{"compound": "Pd2PtNi5", "space_group": "P4/mmm", "system": "constrained to the Mn2PtNi5 lattice", "method": "DFT-PBE", "magnetic moment [μ_B/atom]": 0.53}
{"compound": "Co5Ni3SiGe3", "space_group": "P3m1", "method": "DFT (LDA)", "magnetic moment [μ_B/atom]": 0.00}
{"compound": "MnCdTe2", "space_group": "R3m", "system": "antiferromagnetic order between adjacent (10-10) planes", "method": "mBJ", "magnetic moment [μ_B/atom]": 0.00}
{"compound": "CoNiO2", "space_group": "R-3m", "system": "ε_biax = +2.4% in the (11-20) plane, all other strains zero", "method": "DFT-PBE", "magnetic moment [μ_B/atom]": 0.25}
{"compound": "Ta4Co7Ni", "space_group": "C2/m", "method": "DFT (LDA)", "magnetic moment [μ_B/atom]": 0.00}
{"compound": "Pb3Ru2O7", "space_group": "I4/mmm", "method": "DFT-PBEsol", "remark": "doubtful", "magnetic moment [μ_B/atom]": 0.13}
{"compound": "FeCo6Ni5", "space_group": "P3m1", "method": "DFT (LDA)", "magnetic moment [μ_B/atom]": 1.26}
{"compound": "Fe6CoPt5", "space_group": "P4/mmm", "system": "constrained to the Fe6CoNi5 lattice", "method": "DFT (LDA)", "remark": "doubtful", "magnetic moment [μ_B/atom]": 0.29}
{"compound": "MnFeCo2Pt2Ni2", "space_group": "P4/mmm", "system": "-1.2% biaxial strain in the (001) plane", "method": "DFT-r2SCAN", "magnetic moment [μ_B/atom]": 1.52}
{"compound": "Mo2CoNi2", "space_group": "I4mm", "system": "constrained to the Fe2CoNi2 lattice", "method": "DFT (LDA)", "magnetic moment [μ_B/atom]": 0.32}
{"compound": "PdNi", "space_group": "P-6m2", "system": "ε_biax = +2.25% in the (10-10) plane, all other strains zero", "method": "DFT (LDA)", "magnetic moment [μ_B/atom]": 0.51}
{"compound": "Li3Co2VO6", "space_group": "C2/m", "system": "uniaxial strain ∥ [010]: -1%", "method": "DFT-PBEsol", "magnetic moment [μ_B/atom]": 0.17}
{"compound": "BiVTe4", "space_group": "P-6m2", "method": "PBE+D3(BJ)", "magnetic moment [μ_B/atom]": 0.14}
{"compound": "RuNiCu2", "space_group": "Cm", "system": "biaxially strained by +1% in the (100) plane", "method": "DFT-PBE", "magnetic moment [μ_B/atom]": 0.16}
{"compound": "MnSnNP", "space_group": "P3m1", "system": "-1% uniaxial strain along [1-100]", "method": "DFT-PBE", "magnetic moment [μ_B/atom]": 0.54}
{"compound": "BaCaFe2O6", "space_group": "P4/mmm", "system": "antiferromagnetic order between adjacent (001) planes", "method": "RPBE", "magnetic moment [μ_B/atom]": 0.00}